First-principles data

compound; symmetry; case; theory; remark; result
Ag2Cu5Al5; P3m1; neutral Cu-on-Al antisite (site 5 of 5), 48-atom cell, from the pure elements; PBEsol; doubtful; formation energy -0.50 eV
cubic TiAl3; -; -; vdW-DF2; -; density of states within about 0.4 eV of the Fermi level 0.547 states/eV per atom
Sc6Ru4Ir; No. 44; -; HSE06; -; calculated band gap 0.00 eV
Hf2MnB2(101) surface; No. 127; t_film = 4.4 Å; r2SCAN; -; density of states within about 0.2 eV of the Fermi level 0.547 states/eV per atom
Sc3In2GaN6; No. 164; P atom occupying a N lattice site (PN) (next to 3 Ga and 3 In), 1 of 18 replaced; PBEsol; -; substitution energy 1.02 eV
MoReS3Se; No. 10; two-dimensional (2D) nanosheet, 4L; rVV10; -; density of states within about 0.2 eV of the Fermi level 0.519 states/eV per atom
MgSiO3 perovskite; -; Cr atom occupying a Mg lattice site (CrMg), 1 of 8 replaced; PBEsol; -; "net spin moment of the cell 4 μB; largest spin moment on one atom 3.610 μB"
ordered InAs0.4Sb0.6; No. 12; neutral In vacancy defect (VIn) (site 3 of 3), supercell of 30 atoms; LDA; -; density of states within about 0.4 eV of the Fermi level 0.476 states/eV per atom
ordered Mg2.5Zn0.5N2; No. 59; P atom occupying a N lattice site (PN) (6-fold site), 1 of 16 replaced; r2SCAN; -; "lattice constant a 6.837 Å; lattice constant b 7.111 Å; lattice constant c 5.187 Å; mean distance from the doped site to its 6 nearest neighbours 2.432 Å; change in volume per atom 3.842 %"
MgScS2(11-20) surface; No. 166; t_film = 5.4 Å; mBEEF; doubtful: it includes the strain energy of another functional's geometry; surface energy 0.99 J/m²
Mg4VO5; I4/m; -; PBEsol+DMFT; not the ground state; calculated band gap 3.21 eV
CaZnP(100) surface; No. 12; t_film = 9.6 Å; r2SCAN; -; calculated band gap 0.00 eV